## non-crystalline InGaZnO4 formed by cooling at 3 kelvin per picosecond, O atom (neighbours Ga at 1.81 Å (which has 4 O), Ga at 1.91 Å (6 O), In at 2.23 Å (6 O); H at 2.10 Å; 2.1 Å from the defect) at interstitial H (charge 0; as H on metal; nearest metals Zn at 1.7 Å, Ga at 2.2 Å, Ga at 2.7 Å, In at 2.9 Å and Zn at 3.2 Å)
HSE06 on r2SCAN geometries results
remark: a learned potential made the glass; this form is never the stable one in HSE06
isotropic hyperfine interaction constant of the ¹⁷O nucleus: -34.9 MHz
¹⁷O HFC tensor principal value of least magnitude: -13.5 MHz
¹⁷O hyperfine tensor eigenvalue of second-largest magnitude: -14.3 MHz
principal value of A(¹⁷O) with the largest magnitude: -76.8 MHz